Computed values

Within ωB97M-V//r²SCAN+rVV10, the ligand transfer F* + Hhfac → hfac* + HF, which hands hfac to a top Al atom (originally bonded to 5 F) on α-AlF3(01-12), five-coordinated site (A = 1.92 nm² per surface cell) (remark: not checked against measurements) is found to have a reactant adsorption energy before reaction (negative means binding) of -1.78 eV and a ΔE_rxn (separated reactants → separated products) of -1.20 eV.
The reaction O-H* + AlHMe2 → O-AlMe2* + H2 (first ligand exchange) on SiO2(101) (α-cristobalite, 4.9 single silanols/nm²) (lateral cell size 1.63 nm²) was studied in r²SCAN+rVV10 (remark: not checked against measurements), where its E_ads before reaction (negative = bound) equals -1.36 eV, its ΔE_rxn (separated reactants → separated products) equals -2.20 eV, its ΔE from infinitely separated reactants to infinitely separated products for the best of the sites tested equals -2.54 eV, its relative energy of the adsorbed product state before desorption (separated reactants = 0) equals -2.25 eV and its desorption energy of the gas-phase product equals 0.04 eV.
The reaction H2S(g) → SH* + H* (dissociative adsorption; SH goes to the In atom and H to the P atom) at two top atoms that surface each other across a trough (bare In and bare P) on clean InP(110) (1.47 nm² cell) was studied in HSE06-D3(BJ)//r²SCAN+rVV10 (remark: not checked against measurements), where its E_ads before reaction (negative = bound) equals -0.97 eV and its reaction energy relative to the separated reactants equals -1.03 eV.
Within rev-vdW-DF2//r²SCAN+rVV10, the reaction AsH3(g) → AsH2* + H* (dissociative adsorption) at the two atoms of one dimer (bare Si and bare Si) on clean Ge(001)-2×1 terminated by a monolayer of Si (lateral cell area of 2.56 nm²) (remark: not checked against measurements) is found to have a reactant adsorption energy (negative if bound) of -0.78 eV and a reaction energy relative to the separated reactants of -2.22 eV.
Within rev-vdW-DF2//r²SCAN+rVV10, the etch step (*Si)SiCl3 + HCl(g) → *SiH + SiCl4(g) (HCl breaking the last Si-Si back bond; once the site has reacted with 2 HCl) on Si(111) with one Cl on each top Si atom (A = 1.15 nm² per surface cell) (remark: not checked against measurements; includes the strain of a crowded layer) is found to have a reactant adsorption energy before reaction (negative means binding) of -0.15 eV and a ΔE_rxn (separated reactants → separated products) of -2.61 eV.
Within r²SCAN+rVV10, the reaction N-AlMe(OiPr)* + H → N-AlMe* + iPrOH (ligand's removal by a hydrogen atom; following N-H* + AlMe2(OiPr) → N-AlMe(OiPr)* + CH4; the grafted Al is bonded to one N and one NH2 of the surface) on AlN(10-10), with one NH2 on each top Al and one H on each top N (0.93 nm² cell) (remark: not checked against measurements) is found to have a reactant adsorption energy (negative if bound) of -0.29 eV, a ΔE_rxn from the separated reactants to the separated products of 0.69 eV, an energy change from separated reactants to products still adsorbed on the surface of 0.33 eV and a desorption energy of the gaseous product of 0.35 eV.
Within r²SCAN+rVV10, the reaction H2(g) + CH3* → H* + CH4(g) (exchange with a surface group; the molecule's H atom bonds to the surface group's C atom, and the rest of the molecule stays on the surface) at a surface Ga atom on otherwise clean GaAs(001)-c(4×4)α (a neighbouring As bears H, the dimer is the middle one of its block, 1.28 nm² cell) (remark: not checked against measurements) is found to have a reactant adsorption energy (negative if bound) of -0.04 eV, a ΔE_rxn from the separated reactants to the separated products of -0.30 eV, an energy change from separated reactants to products still adsorbed on the surface of -0.47 eV and a desorption energy of the gaseous product of 0.17 eV.
The etch step Br2(g) → Br (on 1 O) + Br (on 1 Ti) (Br2 breaking its Br-Br bond) on uncovered (110) surface of TiO2 in the rutile structure (A = 1.15 nm² per surface cell) was studied in ωB97M-V//r²SCAN+rVV10 (remark: not checked against measurements; sensitive to the slab's thickness), where its reactant adsorption energy before reaction (negative means binding) equals -0.71 eV and its reaction energy from the separated reactants to the product equals -0.39 eV.
The ligand transfer O* + MoF6 → O-MoF5* + F*, which hands F to a top Hf atom (originally bonded to 6 O) on clean m-HfO2(-111) (A = 1.31 nm² per surface cell) was studied in rev-vdW-DF2//r²SCAN+rVV10 (remark: not checked against measurements), where its reactant adsorption energy before reaction (negative means binding) equals -2.22 eV, its reaction energy from the separated reactants to the product equals -2.50 eV and its reaction energy ΔE = E(product) − E(separated reactants), most favorable site found equals -3.21 eV.
The reaction N-H* + Hf(NMe2)4 → N-Hf(NMe2)3* + HNMe2 (first ligand exchange) on β-Si3N4(0001) with 6.0 NH2 and 6.0 NH per nm² (1.50 nm² cell) was studied in RPBE//r²SCAN+rVV10 (remark: not checked against measurements), where its reactant adsorption energy (negative if bound) equals 0.59 eV, its ΔE_rxn from the separated reactants to the separated products equals 0.68 eV, its energy change from separated reactants to products still adsorbed on the surface equals 1.56 eV and its desorption energy of the gaseous product equals -0.88 eV.
Within rev-vdW-DF2//r²SCAN+rVV10, the reaction AsH3(g) + Cl* → AsH2* + HCl(g) (exchange with a surface group; the two bonds swap partners) at a surface Ge atom on Cl-passivated Ge(111) (lateral cell area of 1.25 nm²) (remark: not checked against measurements) is found to have a reactant adsorption energy (negative if bound) of -0.10 eV, a ΔE_rxn from the separated reactants to the separated products of -0.11 eV, an energy change from separated reactants to products still adsorbed on the surface of -0.26 eV and a desorption energy of the gaseous product of 0.16 eV.
Within RPBE//r²SCAN+rVV10, the reaction H(g) + H* → H2(g) (abstraction by a radical) at a surface Si atom on H-covered (0001) face of 4H-SiC (lateral cell area of 0.98 nm²) (remark: not checked against measurements) is found to have a reactant adsorption energy (negative if bound) of 0.07 eV, a ΔE_rxn from the separated reactants to the separated products of -0.87 eV, an energy change from separated reactants to products still adsorbed on the surface of -0.87 eV and a desorption energy of the gaseous product of 0.00 eV.